r2SCAN gives VW3 (Immm) a V/N of 15 Å^3/atom.